| compound | space group | system | theory | remark | result |
|---|---|---|---|---|---|
| CCHCHCCO/Pt(111) | - | - | rev-vdW-DF2 | this method missed its lab check | formation energy E_f with respect to gaseous CH4, H2O and H2 5.95 eV |
| near-interfacial V_O in an amorphous La2O3/HfO2 bilayer, both layers amorphous | - | mixed Hf/La coordination (3 Hf, 1 La), 1.2 Å inside a-HfO2 from interface 2 | HSE06 hybrid DFT | one site in one model | net spin moment of the cell at charge +2 0.00 μB; shortest Hf···Hf separation across the vacancy, charge state +2 3.25 Å |
| NH2- and NH-covered beta-phase Si3N4(0001) (6.0 and 6.0 per nm², respectively) | - | Ta atom (in Cl4Ta; bonded to 4 Cl, and to N of the surface) of the adsorbed product of the step N-H* + TaCl5 → N-TaCl4* + HCl, adsorbed at a surface density of 0.67 × 10¹⁴ per cm² | HSE06 ΔSCF on r2SCAN+rVV10 geometries | its lab check passed, but had no case like this; its calibration, in a metal, may not carry over; the product may have lower forms; less sure for a transition metal in a compound | Ta 4f7/2 binding energy (referenced to the vacuum level of the adsorbate-free surface, calibrated to one measured line) 29.30 eV |
| hydrolytic cleavage of the silicon–germanium bond of the SiGe model compound SiH2(GeH3)-GeH3 by H2O in an aqueous medium | - | 2 additional explicit water molecules, pure water, direct pathway without an adduct | PBE0-D3(BJ)/SMD//B3LYP-D4 | this method missed its lab check; the change with temperature is unreliable; rough, as its top isn't a saddle; ωB97M-V's barriers for Ge and SiGe are far above those from measured etch rates | lg(k/s⁻¹) per bond from Eyring theory in pure H2O at 80 °C -8.0; lg(k/s⁻¹) per bond from Eyring theory in pure H2O at 160 °C -5.6 |
| second intermediate in the aqueous oxidation of the Si-Si bond of Si(OH)3-Si(SiH3)(GeH3)2 (a cluster model of SiGe) by peracetic acid | - | 3 further explicit waters, etchant at 1 mol/L, multistep oxidation; at this point: adduct | ωB97M-V/SMD//B3LYP-D4 | - | Si–Si(leaving group) Wiberg bond index 0.81; IAO-derived charge of the silicon center 1.55 e; IAO atomic charge on the departing Si atom -0.18 e |
| amorphous multicomponent oxide with In, Ga and Zn cations in a mole ratio of 4:1:1 | - | O atom (neighbours Ga at 1.83 Å (which has 3 O), In at 2.16 Å (5 O), In at 2.20 Å (6 O); 4.43 Å from the defect) at an O vacancy holding one H (charge 0; as H on metal; the missing O was bonded to 3 In; nearest metals In at 1.9 Å, In at 2.3 Å, In at 2.8 Å, In at 3.1 Å and Ga at 3.1 Å) | r2SCAN meta-GGA | not checked against measurements; a learned potential made the glass; the structure isn't a minimum in HSE06; this form is never the stable one in HSE06 | ¹⁷O a_iso -46.7 MHz; ¹⁷O hyperfine tensor eigenvalue closest to zero -31.2 MHz; intermediate-magnitude ¹⁷O A-tensor principal component -32.1 MHz; principal value of A(¹⁷O) with the largest magnitude -76.8 MHz |
| the reaction RuCp2* → Ru(cyclo[CCHCHCHCH])(Cp)* + H* on Ru(0001) precovered with 3.8 NH per nm² | - | 1.59 nm² cell | harmonic transition-state theory on rev-vdW-DF2 | this method missed its lab check on clean surfaces' barriers; any barrier to entering the layer is left out; may be too fast, as any rise to the separated fragments isn't counted | common logarithm of the reaction probability per surface collision from the gas phase at 300 °C, layer blocking not included -0.2 |
| bond cleavage in SiI3N(CH3)2* yielding N(CH3)2* and SiI3* on a hexagonal MoSi2(10-11) surface terminated by Si atoms | - | - | harmonic transition-state theory on RPBE//rev-vdW-DF2 | the surface itself rearranges; an adsorbate has partly split | common logarithm of the rate constant of the back reaction in s⁻¹ per site, at 300 °C and unit coverages -4.7 |
| amorphous multicomponent oxide with In, Ga and Zn cations in a mole ratio of 3:2:1 | - | In atom (bonded to 6 O; 3.73 Å from the defect) at interstitial H (charge -1; as H on metal; nearest metals Ga at 1.6 Å, Ga at 2.9 Å, In at 3.0 Å, Zn at 3.5 Å and Ga at 3.5 Å) | r2SCAN meta-GGA | not checked against measurements; a learned potential made the glass; usually not the lowest form at this charge; without the cell's charged background, about 0.2 eV higher per unit of positive charge; with the core hole its sign may differ | initial-state In 1s binding energy relative to the average for indium in the defect-free film -0.14 eV; initial-state In 1s core-level shift (CLS) from the same atom's binding energy in the pristine structure 0.13 eV |
| gas-phase dissociative electron attachment e⁻ + Sn(nBu)Cl2 → Sn(nBu)Cl⁻ + Cl | - | - | CCSD(T)//ωB97X-D3(BJ) | not checked against measurements | minimum energy thermochemically required for the reaction at 0 K 1.25 eV |
| S on O's site near the interface of amorphous HfO2 on monolayer WS2 | - | 6.0 Å into the amorphous HfO2 from interface 1, at a site bonded to 3 Hf | TASK | one site in one model; shallow levels aren't counted | stable charge q (E_F at the ML WS2 VBM) 2 e; energetically most favourable defect charge with the Fermi level at the CB edge of a single WS2 layer 0.00 e |
| Al(CH3)2Cl2* + NiCl* → Al(CH3)Cl2* + Ni(CH3)Cl* on Ni2Al3(10-11) (Al termination) | - | - | r2SCAN+rVV10//rev-vdW-DF2 | this method puts whole depositions too far uphill | reaction energy for separately adsorbed reactants and products -0.46 eV |
| monoclinic zirconium oxide | #14 | Ta–Hf defect pair (Ta_Zr–Hf_Zr), charge state +1 | r2SCAN meta-GGA | such values missed their lab check | initial-state O 1s core-level shift ΔE_B with respect to the perfect crystal for the atom at 3.0 Å from the defect centre 0.50 eV; O 1s binding energy shift from the defect-free crystal in the initial-state approximation, for one atom 3.1 Å from the defect centre (lower value of 2 site types at this distance) 0.12 eV; O 1s BE shift vs. defect-free bulk in the initial-state approximation (single atom 3.1 Å from the defect centre, higher-valued of 2 environments at this distance) 0.36 eV; initial-state O 1s core-level shift ΔE_B with respect to the perfect crystal for the atom at 3.2 Å from the defect centre 0.14 eV; initial-state O 1s core-level shift ΔE_B with respect to the perfect crystal for the atom at 3.7 Å from the defect centre 0.43 eV; initial-state O 1s core-level shift ΔE_B with respect to the perfect crystal for the atom at 3.9 Å from the defect centre 0.14 eV |
| tetragonal germanium oxide | - | Mn substituting for Ge, charge 0, spin 3/2, about D2h symmetry, nucleus: Ge with 6 O at 1.87 to 1.91 Å, 3.43 Å from the atom with the most spin, mean of 4 alike | r2SCAN on HSE06 geometries | - | C_Q(⁷³Ge) 16.5 MHz; Voronoi atomic spin population ρ 0.002 electrons |
| hydroxylated α-Al2O3(0001) with 15.3 bridging OH/nm² | - | reaction O-H* + O-SiH(NMe2)2* → (O)2SiH(NMe2)* + HNMe2 (later ligand exchange; following O-H* + SiH(NMe2)3 → O-SiH(NMe2)2* + HNMe2; the grafted Si is bonded to one O of the surface), cell cross-section 1.37 nm² parallel to the surface | ωB97M-V//r2SCAN+rVV10 | not checked against measurements; other bonds change too | energy change of reaction, final state = separated products 0.65 eV |
| decomposition of surface-bound CH3CH(CH3)OH to surface-bound CH3C(CH3)OH and H on Mo(110) with 4.5 coadsorbed N(CH3)2 per nm² | - | 1.12 nm² of surface per periodic cell | harmonic transition-state theory on RPBE//rev-vdW-DF2 | the layer rearranges into a higher form than its reference, and a lower one may exist; may be too fast, as any rise to the separated fragments isn't counted | common logarithm of the reaction probability per surface collision from the gas phase at 300 °C, layer blocking not included -33.1 |